Calculated properties

[PBE] rhombohedral LiBS2 (lithium metathioborate) (R3m): average volume per atom = 15.4 Å^3/atom